{"formula": "ZnIn2Se4", "sg": "I-4", "case": "(100) surface", "xc": "DFT (r2SCAN)", "ionisation energy [eV]": 6.1}
{"formula": "Li2FeSiO4 (lithium iron silicate)", "sg": "Pmn2_1", "case": "(010) surface plane", "xc": "DFT (r2SCAN)", "ionisation energy [eV]": 2.9}
{"formula": "BaS2 (barium disulfide)", "sg": "C2/c", "case": "(10-1) surface plane", "xc": "DFT (r2SCAN)", "ionisation energy [eV]": 5.0}
{"formula": "LaTeF", "sg": "P63/mmc", "case": "(10-10) surface", "xc": "DFT (r2SCAN)", "ionisation energy [eV]": 4.7}
{"formula": "Cd4Te2SeS", "sg": "I-42m", "case": "(102) surface plane", "xc": "r2SCAN+rVV10", "ionisation energy [eV]": 5.8}
{"formula": "SrO2", "sg": "Immm", "case": "(201) surface", "xc": "DFT (r2SCAN)", "ionisation energy [eV]": 4.0}
{"formula": "Nd3NSe3", "sg": "Pnma", "case": "(100) surface plane", "xc": "DFT (r2SCAN)", "remark": "4f levels left out", "ionisation energy [eV]": 5.1}
{"formula": "MgAl2Te4", "sg": "I-4", "case": "(100) surface plane", "xc": "DFT (r2SCAN)", "ionisation energy [eV]": 5.6}
{"formula": "In2SbP", "sg": "I-42d", "case": "(110) surface plane", "xc": "DFT (r2SCAN)", "ionisation energy [eV]": 5.1}
{"formula": "hexagonal lanthanum oxysulfide", "case": "(01-11) surface plane", "xc": "DFT (r2SCAN)", "ionisation energy [eV]": 5.0}
{"formula": "MnAu2GeS4", "sg": "I-4", "case": "(100) surface plane", "xc": "DFT (r2SCAN)", "ionisation energy [eV]": 6.4}
{"formula": "M-type holmium tantalate", "case": "(010) surface plane", "xc": "DFT (r2SCAN)", "remark": "4f levels left out", "ionisation energy [eV]": 8.0}
{"formula": "LiSrBi", "sg": "Pnma", "case": "(210) surface plane", "xc": "DFT (r2SCAN)", "ionisation energy [eV]": 3.9}
{"formula": "SrZnO2", "sg": "Pnma", "case": "(101) surface", "xc": "r2SCAN+rVV10", "ionisation energy [eV]": 4.3}
{"formula": "HfS3 (hafnium trisulfide)", "sg": "P2_1/m", "case": "(001) surface plane", "xc": "r2SCAN+D4", "ionisation energy [eV]": 6.2}
{"formula": "SrAl2SiO3N2", "sg": "P2_12_12_1", "case": "(001) surface plane", "xc": "DFT (r2SCAN)", "ionisation energy [eV]": 4.6}
{"formula": "Cs2S2 (dicesium disulfide)", "sg": "Immm", "case": "(011) surface plane", "xc": "DFT (r2SCAN)", "ionisation energy [eV]": 3.0}
{"formula": "MgZn4Se5", "sg": "I-4", "case": "(210) surface plane", "xc": "r2SCAN+rVV10", "ionisation energy [eV]": 6.1}
{"formula": "In3GaTe4", "sg": "I-42m", "case": "(110) surface plane", "xc": "DFT (r2SCAN)", "ionisation energy [eV]": 4.4}
{"formula": "Ba2S3", "sg": "I4_1md", "case": "(100) surface plane", "xc": "r2SCAN+rVV10", "ionisation energy [eV]": 4.2}
{"formula": "LiNO3 (lithium nitrate)", "sg": "R-3c", "case": "(10-14) surface plane", "xc": "r2SCAN+rVV10", "ionisation energy [eV]": 7.3}
{"formula": "SrZn2Sb2", "sg": "P-3m1", "case": "(10-11) surface plane", "xc": "r2SCAN+rVV10", "ionisation energy [eV]": 3.9}
{"formula": "Pd2Se3", "sg": "Pmmn", "case": "(001) surface", "xc": "DFT (r2SCAN)", "ionisation energy [eV]": 5.0}
{"formula": "Pb6Te5", "sg": "C2/m", "case": "(10-1) surface plane", "xc": "r2SCAN+rVV10", "ionisation energy [eV]": 4.1}